First-principles data

| Compound | Symmetry | Case | Functional | Remark | Result |
|---|---|---|---|---|---|
| orthorhombic Al<sub>2</sub>InGaPSb<sub>3</sub> | Amm2 | - | vdW-DF2 | - | ΔE<sub>f</sub> -0.2 eV atom⁻¹ |
| ZnN6 | C2 | -2.4% biaxial strain in the (001) plane | r²SCAN | - | ε<sub>zz</sub> (z normal to the (001) plane) 1.700 % |
| rhombohedral TlIO<sub>3</sub> | R3m | - | HSE06 | doubtful: two programs disagree under PBEsol | computed electronic band gap 4.1 eV |
| trigonal Ti<sub>2</sub>NiAl<sub>3</sub> | P3m1 | on the lattice of Ti2AgAl3 | PBEsol | without LO-TO splitting | highest optical phonon frequency at Γ 274 cm^-1 |